r2SCAN run on Fe₄ZrGe₆ in No. 121 finished: largest on-site spin moment (sphere-integrated) = 1.05 μ_B, average spin splitting within 1 eV below the valence band maximum = 0.073 eV, average spin splitting in the lowest 1 eV of unoccupied states = 0.12 eV, maximum spin polarisation of the current = 44 %, E(best non-AM order) − E(best AM order) = 12 meV per magnetic atom